DFT results

At the MGGAC level, the (110) surface plane of Sc3Ru2Au (P4/mmm, tetragonal) (9.2 Å thick layer) shows a calculated band-gap energy of 0.0 eV.
According to rVV10, a neutral Mo-on-Se antisite defect (next to 3 Mo) in ordered W0.25Mo0.75SSe (Pmm2, orthorhombic) (simulation box of 24 atoms) has a net magnetic moment of the simulation cell (spin only) of 2 μ_B and a maximum local spin moment of 1.649 μ_B.
At the DFT-r2SCAN level, Ge incorporated on the Ga sublattice in HfMn4Ga (F-43m, cubic) (1/4 substitution) (remark: doubtful: the cells may be in different spin or electronic states, so their differences needn't come from the stated change) shows a D(E) averaged from about 0.4 eV below to about 0.4 eV above EF of 0.761 states/eV per atom, a spin polarization near the Fermi level of -20.48 %, a net magnetic moment of the simulation cell (spin only) of 16.28 μ_B and a maximum local spin moment of 2.945 μ_B.
According to DFT-HSE06, a neutral Te vacancy in SrAg2Te2 (P-3m1) (45-atom cell, from the pure elements) (remark: doubtful: it includes the strain energy of another functional's geometry) has an energy of formation of 2.5 eV.
According to GFN1-xTB (tight binding), neutral interstitial H in HfPt4Se10 (P-3m1, trigonal) (simulation box of 45 atoms) has a D(E) averaged from about 0.4 eV below to about 0.4 eV above EF of 0.345 states/eV per atom.
At the r2SCAN+rVV10 level, the (100) surface plane of Y4ZnGa3 (Imm2, orthorhombic) (7.9 Å thick layer) shows a work function Φ of 3.2 eV.
At the DFT-PBEsol level, Si incorporated on the Al sublattice (site 1 of 3) in AgAl5 (P-3m1, trigonal) (1/20 substitution) shows a substitution energy of 0.4 eV.
At the HISS level, the (11-20) surface plane of cesium hexafluoroiodate(V) (R-3, rhombohedral) (16.2 Å thick layer) shows a calculated minimum direct band gap of 6.234 eV.
According to DFT-r2SCAN, the (110) surface of MgTiTa (P4/nmm) (6.9 Å film) has a surface energy σ of 1.8 J/m².
At the HISS level, ordered Hf0.5Ti0.5MoN2 (C2/m, monoclinic) shows a calculated band-gap energy of 0.0 eV.
At the DFT-r2SCAN level, a (111) film of MoO2 (about 8 Å thick, with S for the outermost O) (remark: doubtful: the cell isn't fully relaxed) shows a VBM depth below vacuum of 5.5 eV.
According to optPBE-vdW, Ag incorporated on the Au sublattice in Sr2AuGa4Ge3 (P-4m2, tetragonal) (1/4 substitution) (remark: doubtful: it includes the strain energy of another functional's geometry) has a substitution energy of 0.7 eV.